Computed values

Task: estimate the DD-RSH-CAM result for potassium substituting for zinc in zinc blende ZnSe in F-43m, cubic.
Answer: nearest-neighbor K-Se distance (charge state +1) 3.05 angstrom, off-center displacement of K (charge state +1) 1.25 angstrom, nearest-neighbor K-Se distance (charge state 0) 2.85 angstrom, off-center displacement of K (charge state 0) 1.09 angstrom, nearest-neighbor K-Se distance (charge state -1) 2.78 angstrom and off-center displacement of K (charge state -1) 0.82 angstrom